According to r²SCAN, an H atom (of a hydroxyl; nearest O at 0.978 and 1.86 Å; its O has Ga at 1.92 Å (which has 3 O), Ga at 1.96 Å (5 O)) at interstitial H (charge -1; as a hydroxyl; nearest metals Ga at 2.5 Å, Ga at 2.5 Å, Ga at 2.8 Å, Ga at 2.9 Å and Ga at 3.1 Å) in amorphous Ga2O3 (remark: such values missed their lab check, which had only other elements; a learned potential made the glass; metals trap two of the electrons) has a ²H C_Q of 0.251 MHz and a quadrupolar asymmetry parameter η_Q of 0.04. According to PBEsol on HSE06 geometries, Nb_Si in 4H-silicon carbide (4H polytype, charge 0, spin 1/2, on the quasi-cubic site of Si, about C1 symmetry, nucleus: Si with 4 C at 1.85 to 1.89 Å, 3.16 Å from the atom with the most spin) (remark: not fully relaxed; the isotropic part lacks core polarization) has an isotropic HFCC of ²⁹Si of -59.4 MHz and a b(²⁹Si) (A∥ = a + 2b) of -2.32 MHz. According to r²SCAN, the Σ27 (115)[1-10] symmetric tilt GB in fcc Cu containing Si (substituting for Cu, 3.01 solute atoms per nm²) (remark: may depend on the cell's size) has a nearest-neighbor Si-Cu distance (shortest) of 2.37 Å, a shortest Si–Si interatomic distance of 2.53 Å, a silicon solute charge by Bader partitioning of 0.12 e and a GB expansion along the plane normal, referenced to the clean GB of 0.02 Å. At the r²SCAN level, In on Si's site next to S on Si's site in diamond cubic Si [Fd-3m] (in its lowest form at each charge) shows a minimum principal component of the elastic dipole tensor for q = 0 (positive = expansive) of 2.6 eV, a second-largest principal component of the elastic dipole tensor for charge state 0 (positive if the defect expands the lattice) of 7.7 eV and an elastic dipole tensor, max. principal value (q = 0, > 0 for expansion) of 7.7 eV. At the r²SCAN level, a Ga atom (bonded to 4 O; 3.23 Å from the defect) at interstitial H (charge +1; as a hydroxyl; nearest metals Zn at 2.5 Å, In at 2.5 Å, Ga at 2.7 Å, In at 2.7 Å and In at 2.9 Å) in amorphous mixed oxide of indium, gallium and zinc in the atomic proportions 2:1:1 (remark: such values missed their lab check; a learned potential made the glass; includes a lasting rearrangement of the glass) shows a ⁷¹Ga quadrupole coupling C_Q (eQV_zz/h) of 18.9 MHz and a quadrupolar asymmetry parameter η_Q of 0.73. According to optB88-vdW//rev-vdW-DF2, H2* → 2 H* on the (110) facet of RhAl, Al/Rh-terminated and precovered with 13.8 H per nm² (1.01 nm² cell) (remark: the same calculation in rev-vdW-DF2 missed its lab check on clean surfaces' barriers; getting through the layer probably has a higher barrier) has an activation barrier relative to the adsorbed reactant of 0.32 eV, an E_a,rev (from separately adsorbed products) of 0.23 eV and a transition-state energy referenced to the vapor-phase reactant of 0.25 eV. According to DD-r2SCAN, the Be_C-Al_C associate in cubic diamond (carbon) (in its lowest form at each charge) has a (-1/0) CTL above the VBM of 1.40 eV, a dε(0/-1)/dP, referenced to the VBM of 3 meV/GPa and a rate of change with pressure of E_C − E_T for the (0/-1) level of 3 meV/GPa. According to DD-RSH-CAM, K_i in arsenic selenide [C2/m, #12] (remark: this charge state isn't settled) has a r_min(K–Se), charge state q = +1 of 2.92 Å. According to DD-RSH-CAM, Re_Hf in HZO [P2_1, #4] (an ordered alloy) has a r_min(Re–O), charge state q = -5 of 2.03 Å and an off-center distance of the Re dopant, charge state -5 of 0.99 Å. According to r²SCAN, a Zn atom (bonded to 5 O; 3.84 Å from the defect) at an O vacancy holding one H (charge +1; as H on metal; the missing O was bonded to 1 In, 1 Ga and 1 Zn; nearest metals Ga at 1.9 Å, Zn at 2.2 Å, Zn at 2.7 Å, In at 3.0 Å and Ga at 3.7 Å) in amorphous mixed oxide of indium, gallium and zinc in the atomic proportions 2:1:2 (remark: not checked against measurements; a learned potential made the glass; without the cell's charged background, about 0.2 eV higher per unit of positive charge; with the core hole its sign may differ) has an initial-state Zn 1s core-level binding energy shift relative to the Zn average in the defect-free film of -0.09 eV and a Zn 1s binding energy shift without final-state effects, relative to the same atom in the absence of the defect of 0.04 eV. At the r²SCAN level, an O atom (bonded to 2 In and 2 Ga; 3.25 Å from the defect) at an O vacancy holding two H (charge +2; as one H on metal and a hydroxyl; the missing O was bonded to 3 In and 1 Ga; nearest metals In at 2.1 Å, Ga at 2.2 Å, In at 2.2 Å, In at 2.5 Å and In at 3.4 Å) in amorphous InGaO_x (In/Ga = 3/1) (remark: not checked against measurements; a learned potential made the glass; without the cell's charged background, about 0.2 eV higher per unit of positive charge; with the core hole its sign may differ) shows an initial-state O 1s core-level binding energy shift relative to the O average in the defect-free film of -0.17 eV and an O 1s binding energy shift without final-state effects, relative to the same atom in the absence of the defect of 0.22 eV. At the r²SCAN level, the zirconium disilicide (100) surface [Cmcm, #63] (C49 structure, axes c < a < b, 16.6 Å slab, relaxed in the 1×1 cell, a cut that shares one atomic plane's atoms between the two sides, with 1 Zr and 1 Si per cell outermost on one side and 1 Zr and 3 Si per cell on the other, on the side cut with 1 Zr and 3 Si per cell outermost, for the Si atom 0.24 Å below the outermost atom) (remark: r2SCAN probably overstates the clean faces' magnetism) shows an atomic displacement along the outward surface normal from the bulk-truncated position of 0.04 Å, a displacement parallel to the surface from the ideal bulk site of 1.85 Å, a QTAIM atomic charge of -0.37 e, a minimum Si-Si distance of 2.333 Å and a local magnetic moment of 0.00 μB.